Task: estimate the PET-OMat-S (machine-learned potential) result for Ga1 I1 Mn1 Te2 (No. 10).
Answer: V/N 31.6 Å³/atom

Q: What does HSE06@PBE give for Hf1 O4 Sn1 (No. 65) (-1.2% uniaxial deformation along [001])?
A: The computed band-gap energy is 4.24 eV.

Q: What does PBE give for Ga2PSb (P3m1) (on the lattice of Al2PSb)?
A: The DOS within ~0.2 eV of EF is 0.057 states/eV per atom.

Task: estimate the PET-OMAD-S (machine-learned potential) result for C4 Mo3 Si2 Ti3 (No. 156) (biaxially strained by +0.8% in the (0001) plane).
Answer: strain energy 1.242 meV atom⁻¹ and average in-plane normal stress (+ tensile, − compressive) 2.086 GPa

Task: estimate the PBE+D4 result for Al5 As6 Ga1 (No. 25) (biaxially strained by -1.5% in the (001) plane).
Answer: electron effective mass m* 0.33 mₑ

Q: What does PBEsol give for ScAlN2 (P4/mmm) (+0.8% biaxial strain in the (100) plane) (remark: without LO-TO splitting)?
A: The maximum zone-center phonon frequency (no LO-TO splitting) is 612 cm⁻¹.

Q: What does PBEsol give for Al2 Ga4 N5 Sb1 (No. 156) (remark: doubtful: it includes the strain energy of another functional's geometry)?
A: The ΔEf is -0.65 eV/atom.

Q: What does PBEsol give for ordered AlSb0.25P0.75 (No. 215)?
A: The ΔEf is -0.40 eV/atom.

Q: What does EAM (force field) give for Ag1 Au4 (No. 12) (+0.5% uniaxial deformation along [010])?
A: The strain energy is 0.114 meV atom⁻¹ and the stress along the uniaxial loading direction (positive for tension) is 0.429 GPa.

Q: What does PBEsol give for Cu1 Ni2 O3 (No. 12) (-1.6% uniaxial deformation along [001])?
A: The spin polarization near the Fermi level is -9.39 %, the highest spin moment of any atom is 1.211 Bohr magnetons, the strain energy is 1.149 meV atom⁻¹ and the stress along the uniaxial loading direction (positive for tension) is -2.265 GPa.

Q: What does PBE+D3(BJ) give for Au1 Bi1 Br4 (No. 65)?
A: The V/N is 32.8 Å³/atom.

Q: What does SevenNet-l3i5 (machine-learned potential) give for ordered ZnS0.2Te0.8 (No. 160)?
A: The wavenumber of the lowest-lying optical phonon at the Brillouin zone centre (negative if imaginary) is 29.69 cm⁻¹.